First-principles data

Os2Ru2GeSn3 [P1]
functional: DFT (PBEsol)
energy of mixing ΔE_mix (reference states: Ru4GeSn3 and Os4GeSn3, both in space group R3): -7.516 meV atom⁻¹

fergusonite NbO4Y [No. 15], (010) surface plane, thickness t = 10.9 Å
functional: DFT (PBE)
electron affinity: 3.44 eV

AsPTe3, V_Te^× (next to 3 P) in a sheet, 30-atom simulation cell
functional: DFT-LDA
remark: doubtful
electron affinity: 4.11 eV

Pb5S3Se2 [No. 166], (11-20) surface plane, thickness t = 4.2 Å
functional: DFT (PBEsol)
surface energy σ: 0.27 J m⁻²

GeO4Ti [No. 14], (001) surface plane, thickness t = 4.9 Å
functional: optB88-vdW
calculated VBM–CBM gap: 2.44 eV

La2PbS4 [No. 122], Au_Pb, 1 out of 4
functional: DFT (PBEsol)
substitution energy E_sub: 2.55 eV

AsGaIn2Sb2 [No. 156]
functional: DFT (PBEsol)
E_form: -0.10 eV atom⁻¹

LiNaNbO6Ta [No. 146]
functional: SevenNet-0 (machine-learned potential)
average volume per atom: 11.8 A^3/atom

Cd3S2Te [No. 36]
functional: DFT (PBEsol)
average volume per atom: 27.6 A^3/atom

Al3Co [No. 123], Zn_Co, 1 out of 8
functional: DFT-LDA
average DOS within approximately ±0.4 eV of the Fermi level: 0.481 states/eV per atom

Ag2CeAs2 [P-3m1]
functional: DFT (PBE)
E_form: -0.60 eV atom⁻¹

rutile CoF2, (001) surface plane, thickness t = 6.4 Å
functional: PBE+U
remark: doubtful: it includes the strain energy of another functional's geometry
surface energy σ: 0.94 J m⁻²

F3V [No. 167], Hf_V, 25% Hf-doped
functional: DFT (PBEsol)
remark: doubtful
average DOS within approximately ±0.4 eV of the Fermi level: 0.448 states/eV per atom
spin polarisation of the electronic states near the Fermi level: 100 %

monoclinic Ag2CO3, (001) surface plane, thickness t = 4.9 Å
functional: DFT (r2SCAN)
calculated lowest direct band-gap energy E_dir: 2.209 eV

CrN3Ti2 [No. 71], (010) surface plane, thickness t = 4.2 Å
functional: PET-OMat-S (machine-learned potential)
surface energy σ: 0.96 J m⁻²

Hf2N6Ta3Zr [No. 189]
functional: DFT (PBE)
lattice parameter a: 5.288 Å
c lattice constant: 5.577 Å
theoretical density: 13.22 g/cm3
average nearest-neighbor distance ⟨dNN⟩: 2.225 Å
smallest interatomic separation: 2.205 Å